{"compound": "La2FeGa10", "space_group": "I4/mmm", "method": "DFT-r2SCAN", "K0 [GPa]": 78}
{"compound": "cubic GeF3", "space_group": "Fm-3m", "method": "DFT-r2SCAN", "ΔE(VB1–VB2) [eV]": 1.98}
{"compound": "triclinic HgIn2Te2Se2", "space_group": "P1", "method": "r2SCAN+rVV10", "shortest In–Se bond length [Å]": 2.60, "shortest Hg–Se bond length [Å]": 2.69, "shortest In–Te bond length [Å]": 2.79}
{"compound": "tetragonal CuHgF4", "space_group": "I4/mcm", "method": "DFT-r2SCAN", "shortest Cu–F bond length [Å]": 1.89, "shortest Hg–F bond length [Å]": 2.39}
{"compound": "Ir3CuGa4", "space_group": "I4/mmm", "method": "DFT-r2SCAN", "reflectivity for light of wavelength 450 nm [%]": 47, "reflectivity for light of wavelength 550 nm [%]": 52, "reflectivity for light of wavelength 633 nm [%]": 60, "reflectivity for light of wavelength 650 nm [%]": 60}
{"compound": "K3NaRe2O9", "space_group": "P63/mmc", "method": "DFT-r2SCAN", "ΔE(VB1–VB2) [eV]": 0.00}
{"compound": "tetragonal AgAuAl2Te4", "space_group": "I-4", "method": "r2SCAN+rVV10", "mean Bader effective charge QB of Ag [e]": 0.15, "mean Bader effective charge QB of Au [e]": -0.22, "mean Bader effective charge QB of Al [e]": 1.98, "mean Bader effective charge QB of Te [e]": -0.97}
{"compound": "orthorhombic CsLiBaF4", "space_group": "Cmcm", "method": "DFT-r2SCAN", "EFG tensor eigenvalue Vzz for Cs [×10²¹ V/m²]": 0.61, "EFG asymmetry parameter η at the Cs site": 0.11, "unsigned quadrupole coupling constant (QCC) of Cs [MHz]": 0.051, "Cs NQR frequency ν_NQR (highest line) [MHz]": 0.011, "EFG tensor eigenvalue Vzz for Li [×10²¹ V/m²]": 0.078, "EFG asymmetry parameter η at the Li site": 0.61}